At the r2SCAN on r2SCAN+rVV10 geometries level, a C atom (in C7H20NSi, which has no bond to the surface; bonded to 3 H and Si; one of 3 alike) of reacted SiMe3(NEt2) (turned into C7H20NSi (with H from the slab, with no bond to the surface)) on SiO2 (amorphous, 4.1 surface OH per nm²) (θ = 0.69 nm⁻²) (remark: one small patch, and a learned potential made the glass; the surface is metastable, as it has a lower form; other products may be lower) shows a Bader charge of C (ground state) of -0.70 e, a Bader charge of C (with the core hole, counting its charge) of -1.41 e, an adsorbate's gain of Bader electrons with the core hole (which overstates the charge transfer) of 0.05 and a range of the initial-state C 1s shifts over the like atoms (highest less lowest) of 0.36 eV. According to HSE06, the F_i–H_i pair in IGZO (space group No. 10) (Ga and Zn ordered in rows, charge +1, spin 1/2, about C1 symmetry, nucleus: H with 1 O at 0.97 Å, part of the defect, 5.74 Å from the atom with the most spin) (remark: a lower, rearranged state exists) has an isotropic ¹H hyperfine coupling a of -0.07 MHz, an axial ¹H hyperfine coupling b (A∥ = a + 2b) of 0.83 MHz and a net spin on the atom (in its Voronoi cell) of 0.000 electrons.